DFT results

a-InGaZnO$_4$ at a low density of 5.24 g/cm³, O atom (bonded to 3 Zn; 2.93 Å from the defect) at an O vacancy (charge 0; the missing O was bonded to 1 In and 2 Zn; nearest metals Zn at 1.6 Å, In at 1.8 Å, Zn at 2.1 Å, Zn at 3.8 Å and In at 4.0 Å) / HSE06 on r2SCAN geometries (remark: such values missed their lab check; a learned potential made the glass) / quadrupole coupling C_Q of ¹⁷O: 4.29 MHz